adsorbate-free Ta(110), surface Ta atom (bonded to H and 10 Ta, and to C of the adsorbate; 0.1 Å above the adsorbate-free surface's top heavy atom; one of 3 alike) beside reacted MgCp2 (split into C10H8Mg (on Ta) and 2 × H (on Ta)), coverage 0.81 × 10¹⁴ cm⁻² by r2SCAN+rVV10 (remark: other products may be lower) -> bond length Ta-H 2.08 Å, shortest bond length Ta-Ta 2.82 Å, longest bond length Ta-Ta 3.32 Å, bond length Ta-C (to the adsorbate) 2.26 Å